Computed values

N on Ge's site next to Sn on Ge's site in diamond-cubic Ge (Fd-3m) (at the measured lattice, charge +1) was studied in r2SCAN, where its mean Bader charge on 3 Ge atoms at 2.7 Å from the defect centre equals 0.37 e, its mean Bader charge on 3 Ge atoms at 3.3 Å from the defect centre equals -0.10 e, its mean Bader charge on 5 Ge atoms at 4.0 Å from the defect centre equals -0.01 e and its mean Bader charge on 3 Ge atoms at 4.8 Å from the defect centre equals -0.01 e.
A surface Ge atom (bonded to H and 2 Si, and to F of the adsorbate; level with the adsorbate-free surface's top heavy atom) beside reacted XeF2 (split into Xe (with no bond to the surface), F (on Si) and F (on Ge)) on Si0.5Ge0.5(100)(2×1) surface with one hydrogen atom bonded to each end of every dimer (areal coverage of 0.82 per square nanometer) was studied in r2SCAN on r2SCAN+rVV10 geometries (remark: one random arrangement of the alloy; other products may be lower), where its Bader effective charge of germanium in the ground state equals 0.68 e and its Bader charge of Ge with the core hole (hole charge included) equals 0.34 e.